Simulation summary

Crystal  Case  Method  Remark  Spring constant for stretching between oxygen and the closest phosphorus atom [eV/Å²]  Spring constant for stretching between oxygen and the closest gallium atom [eV/Å²]  Radial O–Ga force constant kr (2nd closest neighbouring Ga atom) [eV/Å²]  Radial O–P force constant kr (2nd closest neighbouring P atom) [eV/Å²]  O–P bond-stretching force constant k (3rd closest P atom) [eV/Å²]
GaP  O interstitial, charge-neutral  HSE06  rough, as an atom is too loosely held to be harmonic  32.4  15.1  0.7  2.0  1.7